Computed values

* Sc₃TiSn₂N₂ in No. 156: HSE06 V/N 16.1 A^3/atom
* Cd5ZnS3Se3 in P3m1, -1.5% biaxial strain in the (10-10) plane: Stillinger-Weber (force field) V/N 24.8 A^3/atom
* PtSeTe, 2D sheet: LDA WF 4.99 eV
* NiCuIn₂ in No. 187: HISS electronic density of states near the Fermi level (within about 0.2 eV) 0.331 states/eV per atom
* lanthanum scandium oxide in No. 156: r2SCAN ΔHf -3.65 eV/atom
* Pt₃S₅Se in No. 146, on the lattice of Mo3S5Se: r²SCAN+rVV10 mean nearest-neighbour distance 2.362 Å, avg. NN distance at the Pt site (6 neighbors) 2.372 Å
* Ni₆AlSe₂ in No. 107: HSE06 calculated electronic band gap 0.00 eV
* CoAl₆Ge₂ in No. 174, -4.5% uniaxial strain along [11-20], other dimensions held: LDA calculated electronic band gap 0.00 eV
* Mg3N2 in P-3m1, +3% biaxial strain in the (11-20) plane: MACE-MPA-0 (machine-learned potential) strain energy Es 12.72 meV per atom, average in-plane stress (tensile positive) 5.597 GPa
* Co₆Mg₃Al₂Si in No. 71: PBEsol electronic density of states near the Fermi level (within about 0.4 eV) 0.670 states/eV per atom
* Sn₂NiF₆ in No. 147, spins ferromagnetic: r2SCAN hole effective mass mh* harmonically averaged over directions 2.982 m_0, highest spin moment of any atom 1.748 Bohr magnetons
* Sr₃Ga₃Ge₂TaO₁₄ in No. 150: PBEsol V/N 13.5 A^3/atom
* MnAg2 in Pnma: PBEsol V/N 15.8 A^3/atom
* Cu₂Ni₃Sn₂ in No. 12: OFR2 electronic density of states near the Fermi level (within about 0.2 eV) 0.589 states/eV per atom
* CuMn2O4 in Fd-3m, spins tetrahedral: PBEsol mean nearest-neighbour distance 1.935 Å
* NaNCO in No. 160, at 12 GPa: HSE06@PBE calculated electronic band gap 6.17 eV